Calculations on [Cd(C3H3N2)(H2O)5]⁺(aq) (octahedral, singlet, ligand bound by 1 ring N; ligand, in any protonation state: pyrazole) with B3LYP-D4/C-PCM with no outer waters yield a Cd–N(ring) bond length of 2.205 Å, a shortest cadmium–water bond length of 2.341 Å and a longest Cd–OH2 bond length of 2.440 Å.